Relaxed structures from a DFT study of the reaction O-H* + AlMe3 → O-AlMe2* + CH4 (first ligand exchange) on α-quartz SiO2(10-10) with 7.6 vicinal silanols per nm²

They can include metastable forms and reference structures, such as a clean host or a free molecule. Learned potentials proposed many of the starting structures, and made any amorphous part.

A slab (AlC2H25O70Si30), relaxed in r2SCAN+rVV10 with the first 50 atoms held:
128
Lattice="11.1211 0 0 0.9374 11.7659 0 0 0 25" pbc="T T F"
O 2.27 1.44 6
O 9.13 3.794 6
O 4.869 6.147 6
O 11.729 8.5 6
O 7.468 10.853 6
H 1.326 1.627 6.058
H 8.186 3.98 6.058
H 3.925 6.333 6.058
H 10.785 8.686 6.058
H 6.524 11.04 6.058
H 9.506 0.821 6.15
H 5.246 3.174 6.15
H 0.985 5.527 6.15
H 7.845 7.88 6.15
H 3.584 10.234 6.15
O 10.154 1.363 6.607
O 5.894 3.716 6.607
O 1.632 6.069 6.607
O 8.493 8.422 6.607
O 4.232 10.776 6.607
Si 2.844 0.477 7.166
Si 9.704 2.83 7.166
Si 5.443 5.183 7.166
Si 1.182 7.536 7.166
Si 8.042 9.89 7.166
O 4.239 1.069 7.729
O 11.099 3.422 7.729
O 6.838 5.776 7.729
O 2.577 8.129 7.729
O 9.437 10.482 7.729
O 1.736 0.404 8.334
O 8.596 2.757 8.334
O 4.335 5.11 8.334
O 11.196 7.464 8.334
O 6.935 9.817 8.334
O 6.589 1.14 8.897
O 2.328 3.493 8.897
O 9.188 5.846 8.897
O 4.928 8.199 8.897
O 11.788 10.552 8.897
Si 5.005 1.33 9.123
Si 0.744 3.684 9.123
Si 7.604 6.037 9.123
Si 3.343 8.39 9.123
Si 10.203 10.743 9.123
Si 8.002 1.723 9.425
Si 3.741 4.076 9.425
Si 10.601 6.429 9.425
Si 6.34 8.782 9.425
Si 2.079 11.135 9.425
O 9.006 0.483 9.65
O 4.742 2.834 9.655
O 0.483 5.189 9.65
O 7.343 7.542 9.651
O 3.084 9.896 9.651
O 4.45 0.284 10.225
O 11.312 2.635 10.216
O 7.049 4.989 10.217
O 2.778 7.343 10.214
O 9.643 9.698 10.217
O 0.954 0.157 10.817
O 7.795 2.508 10.817
O 3.536 4.862 10.817
O 10.409 7.221 10.813
O 6.142 9.565 10.818
Si 0.593 1.62 11.4
Si 7.473 3.982 11.401
Si 3.17 6.326 11.401
Si 10.051 8.683 11.402
Si 5.796 11.029 11.404
O 7.115 11.607 12.149
O 1.902 2.196 12.166
O 8.779 4.546 12.155
O 4.483 6.907 12.156
O 11.357 9.273 12.158
O 10.433 1.481 12.368
O 6.182 3.861 12.379
O 1.896 6.19 12.381
O 8.781 8.546 12.385
O 4.544 10.886 12.411
O 4.245 2.343 13.433
O 11.092 4.645 13.431
O 6.853 7.013 13.379
O 2.585 9.371 13.396
O 9.457 11.722 13.417
Si 6.933 0.19 13.53
Si 2.647 2.572 13.547
Si 5.268 7.244 13.523
Si 0.999 9.627 13.536
Si 5.72 2.962 13.628
Si 9.488 4.872 13.586
Si 9.977 0.635 13.672
Si 1.416 5.331 13.674
Si 8.318 7.666 13.669
Si 4.045 10.017 13.688
O 6.734 1.753 13.884
O 2.471 4.127 13.906
O 9.346 6.454 13.901
O 5.051 8.78 13.944
O 11.947 11.184 13.909
O 8.835 3.963 14.73
O 4.734 6.232 14.706
O 11.564 8.68 14.745
O 7.302 11.022 14.741
O 2.105 1.62 14.757
H 2.804 0.034 15.024
O 10.13 1.571 14.975
H 1.168 1.678 15.009
H 9.662 2.437 14.971
O 5.899 3.905 14.982
H 5.43 4.792 14.96
O 1.589 6.242 14.998
H 3.803 6.293 14.981
H 1.148 7.116 15.016
O 8.455 8.583 14.992
H 10.628 8.733 14.998
H 8.008 9.452 15.007
O 4.183 10.927 15.015
H 6.371 11.089 15.005
Al 7.584 4.008 16.019
H 7.221 6.602 16.225
H 7.554 1.451 16.504
C 7.374 5.744 16.882
C 7.644 2.375 17.08
H 8.256 5.98 17.486
H 8.583 2.299 17.638
H 6.526 5.725 17.575
H 6.842 2.367 17.825

A slab (AlC2H25O70Si30), relaxed in r2SCAN+rVV10 with the first 50 atoms held:
128
Lattice="11.1211 0 0 0.9374 11.7659 0 0 0 25" pbc="T T F"
O 2.27 1.44 6
O 9.13 3.794 6
O 4.869 6.147 6
O 11.729 8.5 6
O 7.468 10.853 6
H 9.507 0.821 6.15
H 1.326 1.627 6.058
H 5.245 3.174 6.15
H 8.186 3.98 6.058
H 0.985 5.527 6.15
H 3.925 6.333 6.058
H 7.845 7.88 6.15
H 10.785 8.686 6.058
H 3.584 10.234 6.15
H 6.524 11.04 6.058
O 10.154 1.363 6.607
O 5.893 3.716 6.607
O 1.633 6.069 6.607
O 8.493 8.422 6.607
O 4.232 10.776 6.607
Si 2.844 0.477 7.166
Si 9.704 2.83 7.166
Si 5.443 5.183 7.166
Si 1.182 7.536 7.166
Si 8.042 9.889 7.166
O 4.239 1.069 7.729
O 11.099 3.422 7.729
O 6.838 5.776 7.729
O 2.577 8.129 7.729
O 9.437 10.482 7.729
O 1.736 0.404 8.335
O 8.596 2.757 8.335
O 4.335 5.111 8.335
O 11.195 7.464 8.335
O 6.935 9.817 8.335
O 6.589 1.14 8.897
O 2.328 3.493 8.897
O 9.188 5.846 8.897
O 4.928 8.199 8.897
O 11.788 10.553 8.897
Si 5.005 1.33 9.123
Si 0.744 3.684 9.123
Si 7.604 6.037 9.123
Si 3.343 8.39 9.123
Si 10.203 10.743 9.123
Si 8.002 1.723 9.425
Si 3.741 4.076 9.425
Si 10.601 6.429 9.425
Si 6.34 8.782 9.425
Si 2.079 11.135 9.425
O 4.745 2.837 9.65
O 9.006 0.483 9.651
O 0.482 5.188 9.655
O 7.344 7.542 9.65
O 3.081 9.895 9.651
O 4.445 0.285 10.217
O 11.31 2.638 10.225
O 7.051 4.988 10.216
O 2.789 7.342 10.217
O 9.637 9.695 10.213
O 0.945 0.153 10.818
O 7.814 2.51 10.818
O 3.534 4.861 10.818
O 10.397 7.215 10.818
O 6.148 9.575 10.814
Si 0.598 1.617 11.405
Si 7.452 3.974 11.4
Si 3.214 6.335 11.401
Si 10.03 8.679 11.4
Si 5.789 11.036 11.403
O 1.916 2.196 12.15
O 8.762 4.549 12.166
O 4.521 6.9 12.153
O 11.343 9.263 12.152
O 7.095 11.626 12.159
O 10.466 1.474 12.41
O 6.172 3.835 12.368
O 1.924 6.214 12.38
O 8.755 8.544 12.379
O 4.519 10.898 12.386
O 4.259 2.311 13.419
O 11.106 4.697 13.432
O 6.832 7 13.434
O 2.59 9.365 13.379
O 9.445 11.725 13.396
Si 6.921 0.215 13.536
Si 2.671 2.544 13.533
Si 9.508 4.926 13.546
Si 1.005 9.598 13.521
Si 1.459 5.316 13.63
Si 5.227 7.225 13.585
Si 9.968 0.605 13.687
Si 5.716 2.988 13.672
Si 8.278 7.685 13.674
Si 4.055 10.019 13.67
O 6.749 1.772 13.909
O 2.472 4.106 13.889
O 9.332 6.481 13.904
O 5.083 8.806 13.903
O 11.911 11.135 13.943
O 2.104 1.608 14.742
O 4.573 6.313 14.726
O 11.587 8.586 14.702
O 7.305 11.033 14.746
O 8.967 3.974 14.757
H 2.808 0.039 15.008
O 10.106 1.514 15.015
H 1.172 1.676 15.007
H 9.665 2.388 15.024
O 5.87 3.925 14.975
H 8.03 4.03 15.009
H 5.402 4.791 14.969
O 1.636 6.261 14.983
H 1.167 7.147 14.959
O 8.455 8.597 14.996
H 10.656 8.647 14.974
H 8.015 9.472 15.015
O 4.192 10.935 14.993
H 6.368 11.084 14.998
Al 3.325 6.365 16.017
H 2.838 8.936 16.22
H 3.405 3.809 16.499
C 3.133 8.109 16.869
C 3.377 4.733 17.081
H 4.072 8.416 17.341
H 2.506 4.67 17.741
H 4.258 4.713 17.731
H 2.388 8.061 17.67
